## C vacancy near the interface of SiO2 on 4H-SiC(11-20), in 4H-SiC, 3.8 Å from interface 2, site coordinated by 4 Si
HSE results
remark: one site in one model; a metastable level; a nearby site is lower; a lower state of another sort isn't counted; this method missed its lab check
vertical (+2 → +1) level relative to the valence band maximum of 4H-SiC: 2.02 eV
ionic relaxation energy in charge state +1 after a vertical transition from charge state +2: 0.57 eV
vertical (+1 → +2) level relative to the valence band maximum of 4H-SiC: 0.79 eV
ionic relaxation energy in charge state +2 after a vertical transition from charge state +1: 0.66 eV
configuration-coordinate difference ΔQ between the +2 and +1 charge states: 2.2 amu^½ Å